DFT results

Within LDA, the (0 1 0) facet of ZrAs2 (space group Pnma) (film thickness 3.6 Å) is found to have a surface energy of 1.26 J/m2.
Within r²SCAN, the (0001) facet of D019 MoCo3 (space group P6_3/mmc) (film thickness 8.2 Å) (remark: doubtful: it includes the strain energy of another functional's geometry) is found to have a surface energy of 2.69 J/m2.
Within PBE, the (0 1 0) facet of CrTaO4 (space group Cmmm) (film thickness 13.1 Å) (remark: doubtful: it includes the strain energy of another functional's geometry) is found to have a surface energy of 0.60 J/m2.
Within r²SCAN, the (0 0 1) facet of tetragonal scheelite BiVO4 (film thickness 11.6 Å) (remark: doubtful: it includes the strain energy of another functional's geometry) is found to have a surface energy of 0.42 J/m2.
Within RPBE, the (0 0 1) facet of NaCl-type CaSe (film thickness 17.9 Å) (remark: doubtful: it includes the strain energy of another functional's geometry) is found to have a surface energy of 0.32 J/m2.
The (0 0 1) facet of scheelite-type NaO4I (film thickness 5.7 Å) was studied in r²SCAN, where its surface energy equals 0.25 J/m2.
Within PBE+D3, the (0 0 1) facet of Sr2CuO3 (space group Immm) (film thickness 12.7 Å) is found to have a surface energy of 0.83 J/m2.
Within PBEsol, the (1 0 0) facet of CeCu2Ge2 (space group I4/mmm) (film thickness 8.2 Å) is found to have a surface energy of 1.64 J/m2.
The (001) surface of rock-salt LuBi (space group Fm-3m) (9.3 Å film) was studied in PET-OMAD-S (machine-learned potential), where its surface energy equals 0.35 J/m2.
The (11-20) surface of alpha-Mg3Bi2 (space group P-3m1) (9.3 Å film) was studied in MACE-MPA-0+D3(BJ) (machine-learned potential), where its surface energy equals 0.61 J/m2.
Within PBEsol, the (1 0 0) facet of InB2P3 (space group Imm2) (film thickness 3.4 Å) is found to have a surface energy of 0.79 J/m2.
The (0 1 0) facet of Ge2STe (space group Cm) (film thickness 12.1 Å) was studied in SevenNet-l3i5 (machine-learned potential), where its surface energy equals 0.24 J/m2.
Within PBEsol, the (1 0 0) facet of TiCoSi (space group Pnma) (film thickness 12.1 Å) is found to have a surface energy of 2.95 J/m2.
The (0001) surface of Pt2Ga3 (space group P-3m1) (5.3 Å film) was studied in PBEsol, where its surface energy equals 1.13 J/m2.
The (1 0 0) facet of PtPd (space group C2/m) (film thickness 18.2 Å) was studied in PET-OMAD-S (machine-learned potential), where its surface energy equals 1.62 J/m2.
The (11-20) facet of wurtzite HgSe (film thickness 6.5 Å) was studied in PBEsol, where its surface energy equals 0.19 J/m2.